Simulation summary

Compound, Space group, Method, Remark, ΔEf [eV/atom]
Zn2SnGeAs4, No. 40, r²SCAN, -, -0.21
NbMoW2Ru4Co8, No. 107, OFR2, doubtful: it includes the strain energy of another functional's geometry, -0.03
NbMoSe5, No. 11, LDA, doubtful: it includes the strain energy of another functional's geometry, -0.64
Ge2PbCl7F, Cm, r²SCAN, doubtful: it includes the strain energy of another functional's geometry, -1.21
CoReAs2, No. 194, r2SCAN-L, -, 0.03
BeZn3Se4, No. 121, HSE, -, -0.88
Ge7S2SeTe4, R3m, SevenNet-l3i5 (machine-learned potential), -, -0.13
LaRuAl, No. 12, AM05, doubtful: it includes the strain energy of another functional's geometry, -0.34